Simulation summary

With PET-OMAD-S (machine-learned potential), we obtain for HfZrIn (No. 194) an enthalpy of formation of -0.24 eV atom⁻¹.